When triclinic MoVS3Se (space group P1) is calculated with HSE06+D3(BJ), the mean density of states in a window of roughly ±0.4 eV centred on E_F is 0.322 states/eV per atom.